DFT results

According to DD-r2SCANH with spin-orbit coupling, trigonal CaIn₄P₄ (space group P3̄m1) has a calculated band gap of 1.25 eV. According to hybrid DFT (HSE06), orthorhombic K₃Ti₂O₄F₃ (space group Fmm2) has a calculated band gap of 3.44 eV. At the GW (G₀W₀@r2SCAN) level, KNbS2 (space group P63/mmc) (start: r²SCAN) shows a calculated band gap of 1.38 eV. According to DFT (r2SCAN), tetragonal Ti₂NbIn (space group P4/mmm) has a calculated band gap of 0.00 eV. According to hybrid DFT (HSE06), monoclinic NaTl₃Th₂Te₆ (space group C2/m) has a calculated band gap of 1.57 eV. At the GW (G₀W₀@r2SCAN) level, trigonal Na₃H₃Se₂S (space group P3m1) (start: r²SCAN) shows a calculated band gap of 5.07 eV. According to hybrid DFT (HSE06), monoclinic Ba₈Ti₃SiS₁₆ (space group Pm) has a calculated band gap of 3.42 eV. According to r2SCAN+D4, triclinic Ga₂(NH₂)Cl₄ (space group P1) has a calculated band gap of 4.18 eV. According to hybrid DFT (HSE06), tetragonal TlBF₄ (space group I4₁/amd) has a calculated band gap of 7.17 eV. According to hybrid DFT (HSE06), hexagonal LiTcN₂ (space group P6₃/mmc) has a calculated band gap of 0.70 eV. According to hybrid DFT (HSE06), monoclinic La₃(B₃O₆)(BH₄)₂(BO₃)(OH) (space group Pm) has a calculated band gap of 4.97 eV. At the hybrid DFT (HSE06) level, orthorhombic BaIn₂Te₄ (space group Cccm) shows a calculated band gap of 1.73 eV. At the DFT (r2SCAN) level, orthorhombic La₃Pt (space group Pnma) shows a calculated band gap of 0.00 eV. At the r2SCAN+rVV10 level, orthorhombic Ag₂TiOF₄ (space group Pnma) shows a calculated band gap of 2.53 eV. According to DD-r2SCANH with spin-orbit coupling, SrBe2N2 (space group I4/mcm) has a calculated band gap of 3.87 eV. According to hybrid DFT (HSE06), monoclinic SnGeF₄ (space group P2₁) has a calculated band gap of 4.77 eV.